{"compound": "AlN2Ti", "space_group": "I41/amd, #141", "system": "V_Ti–S complex, 2 N adjacent to S, one Al atom relocated from its regular position to one of the Ti sites", "method": "r²SCAN+rVV10 on rescaled r²SCAN geometries", "remark": "not checked against measurements; the small cell strains the interstitial, raising its energy; the lone vacancy reconstructs, with one Al atom moved from its own site to a site of Ti", "ZPE-uncorrected E_bind(S_i–vacancy) with attraction taken as positive [eV]": 1.49, "energy released when the vacancy captures an interstitial S atom (positive if exothermic, with r²SCAN zero-point correction) [eV]": 1.49}